Simulation summary

1. alpha-quartz SiO₂, complex formed by S replacing O and Hf replacing Si (S_{O}–Hf_{Si}), charge +3, spin 1/2, about C1 symmetry, nucleus: O with 2 Si at 1.62 to 1.63 Å, 2.78 Å from the atom with the most spin: HSE06 smallest-magnitude principal value of the ¹⁷O hyperfine tensor -12.6 MHz, ¹⁷O A-tensor eigenvalue of intermediate magnitude -12.7 MHz, ¹⁷O HFC principal value A_ii (greatest in magnitude) -30.0 MHz, core contribution to the ¹⁷O Fermi contact term 4.30 MHz
2. MgO (space group Fm3̄m), complex formed by N replacing O and F replacing O (N_{O}–F_{O}), charge +1, spin 1/2, about C2 symmetry, nucleus: O with 6 Mg at 2.08 to 2.15 Å, 2.92 Å from the atom with the most spin, mean of 2 alike: HSE06 smallest-magnitude principal value of the ¹⁷O hyperfine tensor -2.43 MHz, ¹⁷O A-tensor eigenvalue of intermediate magnitude -2.44 MHz, ¹⁷O HFC principal value A_ii (greatest in magnitude) -18.6 MHz, core contribution to the ¹⁷O Fermi contact term 4.27 MHz